* bare Mo(110), reaction CoCp2 → C10H9Co* + H* (by C-H scission; CoCp2 = bis(cyclopentadienyl)cobalt), 1.12 nm² cell: optB88-vdW//r²SCAN+rVV10 (remark: r2SCAN+rVV10 missed its lab check on barriers; crowded by its periodic images; the adsorbed molecule has a nearly broken bond) activation energy from the adsorbed state 0.55 eV
* AlN(0001), with NH2 on three in four of the top Al atoms and NH3 on the rest, carrying the product of Mo(cht)(CO)3 → Mo(cht)(CO)2* + CO, reaction Mo(cht)(CO)2* + H2 → Mo(cht)(CO)2(H2) (which leaves the surface), 1.00 nm² cell: HSE06-D3(BJ)//r²SCAN+rVV10 (remark: not checked against measurements; a higher saddle may lie on the way; an unconfirmed saddle; the polar slab has an unscreened field) activation energy from the adsorbed state 0.69 eV, E_TS relative to the separated reactants 0.59 eV
* clean Co(0001) surface, reaction C2H5O* → C2H5* + O* at a full inhibitor layer of ethanol (bound by EtOH → C2H5O* + ½ H2; 5.4 per nm²), 1.47 nm² supercell: RPBE//r²SCAN+rVV10 (remark: r2SCAN+rVV10 missed its lab check on layers' densities and losses) ΔE‡ 1.44 eV
* bare Ru(0001), reaction C3H7O* + H2O → iPrOH + OH* at a full inhibitor layer of isopropanol (bound by iPrOH → C3H7O* + ½ H2; 3.8 per nm²), 1.57 nm² cell: rev-vdW-DF2//r²SCAN+rVV10 (remark: r2SCAN+rVV10 missed its lab check on layers' densities and losses; a lower path may exist; a structure isn't fully relaxed; includes a rearrangement of the surface) activation energy from the adsorbed state 0.66 eV
* disordered RuO2 layer on Ru(0001), with 3.8 OH per nm² (a model of ruthenium's native oxide), carrying the product of O-H* + MoOF4 → O-MoOF3* + HF, reaction MoOF3* + H2 → MoHF3(OH)*, 1.57 nm² supercell: optB88-vdW//r²SCAN+rVV10 (remark: not checked against measurements; its electronic state is in doubt; one patch of a glass that a learned potential made) activation energy from the adsorbed state 1.99 eV, E_TS relative to the separated reactants 1.87 eV, energy of the adsorbed products relative to the separated reactants 1.02 eV
* amorphous Al2O3 (7.2 OH per nm²) after chemisorption of Ru(C6H6)(chd) as O-Ru(C6H6)(chd·H)* at O-H* sites, with no ligand released, reaction Ru(C6H6)(chd·H)* + H2 → RuH(C6H6)* + chd·H2, 1.11 nm² supercell: optB88-vdW//r²SCAN+rVV10 (remark: not checked against measurements; a higher saddle may lie on the way; a lower path may exist; one patch of a glass that a learned potential made; the slab has a lower form) activation energy from the adsorbed state 0.69 eV, E_TS relative to the separated reactants 0.54 eV
* hydrogen-terminated 4H-SiC(0001) surface with one H bonded to each topmost Si, reaction Si-H* + Hf(OtBu)4 → Si-OtBu* + HfH(OtBu)3 (Hf(OtBu)4 = tetrakis(tert-butoxo)hafnium), 1.56 nm² supercell: HSE06-D3(BJ)//r²SCAN+rVV10 (remark: r2SCAN+rVV10 missed its lab check on barriers; a lower path may exist; on the hexagonally stacked one of this polytype's two terraces) activation energy from the adsorbed state 2.91 eV, E_TS relative to the separated reactants 2.00 eV
* amorphous HfO2 with 6.7 OH per nm², carrying the product of O-H* + MoOF4 → O-MoOF3* + HF, reaction MoOF3* + H2 → MoHOF2* + HF, 1.19 nm² cell: HSE06-D3(BJ)//r²SCAN+rVV10 (remark: not checked against measurements; an unconfirmed saddle; one patch of a glass that a learned potential made; the precursor's own reaction is doubtful) activation energy from the adsorbed state 0.97 eV, E_TS relative to the separated reactants 0.86 eV
* bare TiN(100), reaction MoO2(acac)2 → C10H13MoO6* + H* (by C-H scission, on the surface's metal atoms; MoO2(acac)2 = bis(acetylacetonato)dioxomolybdenum), 1.78 nm² cell: rev-vdW-DF2//r²SCAN+rVV10 (remark: r2SCAN+rVV10 missed its lab check on barriers; crowded by its periodic images; the adsorbed molecule has a nearly broken bond) activation energy from the adsorbed state 1.25 eV
* monoclinic ZrO2(-111) terminated by 4.5 bridging OH per nm² and carrying the product of the step O-H* + MoOF4 → O-MoOF3* + HF, reaction MoOF3* + H2 → MoHF3(OH)*, 1.33 nm² supercell: ωB97M-V//r²SCAN+rVV10 (remark: not checked against measurements; includes a rearrangement of the surface) activation energy from the adsorbed state 1.48 eV
* amorphous SiO2 with 4.1 OH per nm², reaction C6H15Si* + H2O → C6H16OSi + H* at a full inhibitor layer of butyl(dimethylamino)dimethylsilane (bound by SiMe2(nBu)(NMe2) + H* → SiC6H15* + C2H7N; 2.1 per nm²), 1.45 nm² cell: ωB97M-V//r²SCAN+rVV10 (remark: r2SCAN+rVV10 missed its lab check on layers' densities and losses; a higher saddle may lie on the way; one patch of a glass that a learned potential made; the slab has a lower form) activation energy from the adsorbed state 1.43 eV, E_TS relative to the separated reactants 0.95 eV
* a-MoO3 surface (4.1 OH nm⁻²) representing the native oxide of molybdenum, reaction Mo(PhEt)2 → C16H19Mo* + H* (by C-H scission; Mo(PhEt)2 = bis(ethylbenzene)molybdenum), 1.46 nm² supercell: r²SCAN+rVV10 (remark: this method missed its lab check on barriers; a higher saddle may lie on the way; a lower path may exist; one patch of a glass that a learned potential made) activation energy from the adsorbed state 2.42 eV, E_TS relative to the separated reactants -0.30 eV
* bare W(110), reaction [C4H9S]* + AlEt3 → Et* + [C4H9S]AlEt2 (AlEt3 = triethylaluminium) at a full inhibitor layer of butanethiol (bound by BuSH → C4H9S* + ½ H2; 6.1 per nm²), less one molecule per cell,, 1.48 nm² cell: rev-vdW-DF2//r²SCAN+rVV10 (remark: not checked against measurements; from a constrained structure, not a true saddle; its electronic state is in doubt; the reference layer relaxed to a lower form) activation energy from the adsorbed state 1.34 eV
* Si(100)-(2×1), with one H on each dimer atom, reaction Si-H* + MoO2(acac)2 → Si-(MoO2(acac)2·H)* (MoO2(acac)2 = bis(acetylacetonato)dioxomolybdenum), 2.36 nm² cell: rev-vdW-DF2//r²SCAN+rVV10 (remark: r2SCAN+rVV10 missed its lab check on barriers; a spin crossing wasn't calculated; the path was followed in a higher electronic state) activation energy from the adsorbed state 0.93 eV, E_TS relative to the separated reactants 0.17 eV
* Si0.5Ge0.5(100) terminated with OH on the Si atom and H on the Ge atom of every dimer, on alternate sides of the row, reaction Ge-H* + MoCl5 → Ge-MoCl4* + HCl at a full inhibitor layer of (dimethylamino)trimethylsilane (bound by SiMe3(NMe2) + H* → SiC3H9* + C2H7N; 3.3 per nm²), less one molecule per cell,, 1.22 nm² supercell: HSE06-D3(BJ)//r²SCAN+rVV10 (remark: not checked against measurements; an electron may have moved between the precursor and the surface; from a constrained structure, not a true saddle; its electronic state is in doubt; one random arrangement of the alloy) activation energy from the adsorbed state 1.60 eV
* β-Si3N4(0001) with 6.0 OH and 6.0 NH per nm², reaction O-H* + Si(nPr)(OMe)3 → O-Si(nPr)(OMe)2* + MeOH (Si(nPr)(OMe)3 = trimethoxy(propyl)silane), 1.50 nm² cell: optB88-vdW//r²SCAN+rVV10 (remark: r2SCAN+rVV10 missed its lab check on barriers; a lower path may exist; the slab has a lower form) activation energy from the adsorbed state 1.21 eV, E_TS relative to the separated reactants -0.01 eV
* bare (001) face of TiSi2 in the C54 structure (Strukturbericht notation), reaction C5H13O2Si* + H2O → C5H14O3Si + H* at a full inhibitor layer of trimethoxy(propyl)silane (bound by Si(nPr)(OMe)3 → SiC5H13O2* + CH3O*; 1.3 per nm²), 1.57 nm² supercell: optB88-vdW//r²SCAN+rVV10 (remark: r2SCAN+rVV10 missed its lab check on layers' densities and losses; a higher saddle may lie on the way; other bonds change too; the slab has a lower form) activation energy from the adsorbed state 1.00 eV, E_TS relative to the separated reactants 0.14 eV
* clean Ir(111) surface, reaction Ru(EtCp)2 → Ru(EtCp)* + EtCp* (Ru(EtCp)2 = bis(ethylcyclopentadienyl)ruthenium), 1.02 nm² supercell: optB88-vdW//r²SCAN+rVV10 (remark: r2SCAN+rVV10 missed its lab check on barriers; a higher saddle may lie on the way; crowded by its periodic images; the adsorbed molecule has a nearly broken bond) activation energy from the adsorbed state 0.53 eV
* a-TiO2:OH (4.1 per nm²) with O-Mo(CO)3(cht·H)* from the O-H* + Mo(cht)(CO)3 step, reaction Mo(CO)3(cht·H)* + H2 → Mo(CO)2(cht·H)(H2)* + CO, 1.46 nm² supercell: HSE06-D3(BJ)//r²SCAN+rVV10 (remark: not checked against measurements; a lower path may exist; one patch of a glass that a learned potential made; the ligand could probably leave far faster unaided) activation energy from the adsorbed state 0.89 eV, E_TS relative to the separated reactants 0.76 eV
* GaN(0001) with a mixed 3:1 OH:H2O termination, one group on every top Ga atom, reaction O-H* + Ru(EtCp)2 → O-Ru(EtCp)* + EtCpH (Ru(EtCp)2 = bis(ethylcyclopentadienyl)ruthenium), 1.05 nm² supercell: r²SCAN+rVV10 (remark: this method missed its lab check on barriers; a lower path may exist; the polar slab has an unscreened field; the slab has a lower form) activation energy from the adsorbed state 2.40 eV, E_TS relative to the separated reactants 1.56 eV
* clean Cu(110) surface, reaction Ru(tmm)(CO)3 → Ru(CO)3* + tmm* (Ru(tmm)(CO)3 = tricarbonyl(trimethylenemethane)ruthenium), 1.08 nm² supercell: r²SCAN+rVV10 (remark: this method missed its lab check on barriers; a higher saddle may lie on the way; crowded by its periodic images; the adsorbed molecule has a nearly broken bond) activation energy from the adsorbed state 0.40 eV
* Cu2O(100) with a bridging OH density of 5.6 nm⁻², as a model of the native oxide on Cu, reaction Si(nPr)(OMe)3 → Si(nPr)(OMe)2* + OMe* (with one of the surface's OH pulled off it and onto the Si in the product's settled form, so that the unit has no bond to the surface; Si(nPr)(OMe)3 = trimethoxy(propyl)silane), 1.43 nm² supercell: rev-vdW-DF2//r²SCAN+rVV10 (remark: r2SCAN+rVV10 missed its lab check on barriers; a lower path may exist) activation energy from the adsorbed state 1.18 eV, E_TS relative to the separated reactants 0.26 eV
* amorphous InGaZnO4 surface with an OH density of 6.9 nm⁻², reaction Hf(NEtMe)4 → Hf(NEtMe)3* + NEtMe* (Hf(NEtMe)4 = tetrakis(ethylmethylamido)hafnium), 2.33 nm² supercell: r²SCAN+rVV10 (remark: this method missed its lab check on barriers; a higher saddle may lie on the way; a lower path may exist; includes a rearrangement of the surface; one patch of a glass that a learned potential made; the adsorbed molecule has a nearly broken bond; the slab has a lower form) activation energy from the adsorbed state 1.11 eV
* H/Ge(100)-(2×1) at one H per dimer atom, reaction Ge-H* + MoF6 → Ge-MoF5* + HF, 1.28 nm² supercell: HSE06-D3(BJ)//r²SCAN+rVV10 (remark: r2SCAN+rVV10 missed its lab check on barriers; an electron probably moves on adsorption; its electronic state is in doubt; the path was followed in a higher electronic state) activation energy from the adsorbed state 1.47 eV